Simulation summary

Crystal, Symmetry, System, Functional, Result, experimental value
ScInPbCl₆, "P312, trigonal", +0.5% strain applied along the [0001] axis, HSE06 hybrid DFT, calculated smallest valence-to-conduction band gap at the same k-point 4.437 eV, -
CsPdO6I, P312, -, HSE06 hybrid DFT, calculated smallest valence-to-conduction band gap at the same k-point 3.162 eV, -
As2SeTe2, R-3m, -, DFT-LDA, calculated smallest valence-to-conduction band gap at the same k-point 0.170 eV, -
Halon 1301, "Cmc2₁, orthorhombic", -, DFT-LDA, calculated smallest valence-to-conduction band gap at the same k-point 4.936 eV, -
Sn₃SiS₄Se₄, "P2/m, monoclinic", -, evGW0@r2SCAN, calculated smallest valence-to-conduction band gap at the same k-point 1.908 eV, -
Cs2AgAuCl6, I4/mmm, +2.4% uniaxial strain along [001], B3LYP, calculated smallest valence-to-conduction band gap at the same k-point 1.637 eV, -
HgScAlSe₂Te₂, "C2, monoclinic", -, HSE06 hybrid DFT, calculated smallest valence-to-conduction band gap at the same k-point 1.978 eV; hole effective mass (harmonic mean over directions) 1.018 m₀, -
YCuS₂, "C2/m, monoclinic", constrained to the YCuSe₂ lattice, HSE12s, calculated smallest valence-to-conduction band gap at the same k-point 3.041 eV, -
La3YLu2O9, P3m1, +1.5% uniaxial strain along [0001], HSE06 hybrid DFT, calculated smallest valence-to-conduction band gap at the same k-point 5.557 eV; strain energy per atom 1.044 meV per atom; axial stress under uniaxial loading (tensile positive) 1.622 GPa, -
C4H20Cl6Ir2O6, P-1, -, rVV10, calculated smallest valence-to-conduction band gap at the same k-point 1.935 eV, -
Ba₂Na₄Sn₂SeS₅Te₂, "Cm, monoclinic", -, M06-SX, calculated smallest valence-to-conduction band gap at the same k-point 3.214 eV, -
Tl2S, P-3m1, on the lattice of Tl2Se, HSE06 hybrid DFT, calculated smallest valence-to-conduction band gap at the same k-point 0.753 eV, unstrained Tl2S (R-3): band gap = 1.2 eV
W₂Mo₂Se₃Te₅, "P3m1, trigonal", under biaxial strain of -1.5% in the (0001) plane, HSE06@PBE, calculated smallest valence-to-conduction band gap at the same k-point 1.396 eV, -
Rb₃KZn₂Pb₂, "Pm, monoclinic", under biaxial strain of -1.5% in the (001) plane, CAM-B3LYP, calculated smallest valence-to-conduction band gap at the same k-point 2.946 eV, -
Mg₃MoN₄, "Pmn2₁, orthorhombic", under biaxial strain of +1.5% in the (010) plane, DFT-LDA, calculated smallest valence-to-conduction band gap at the same k-point 3.163 eV, -
C₆H₄N₂O₄, "P2₁/c, monoclinic", -, r2SCAN+D3(BJ), calculated smallest valence-to-conduction band gap at the same k-point 2.636 eV, -